Formula & Space group & Method & Result \\
\hline
CrLiK2H6 & P-3m1, trigonal & PBEsol & elastic constant C44 3.61 GPa; largest spin moment on one atom 2.844 μB; magnetocrystalline anisotropy (positive for an easy axis) -0.009 meV/atom; magnetocrystalline anisotropy per volume (positive for an easy axis) -0.104 MJ/m³; orbital moment of the most magnetic element -0.014 μB; Poisson's ratio (Hill average) 0.257 \\
Ag5ZrLu4 & P4/mmm, tetragonal & r2SCAN & lattice constant a 3.507 Å; lattice constant c 17.65 Å; density 10.18 g/cm³; mean distance to the nearest neighbour 3.035 Å; shortest distance from Zr to its first shell of neighbours 3.001 Å; longest distance from Zr to its first shell of neighbours 3.001 Å \\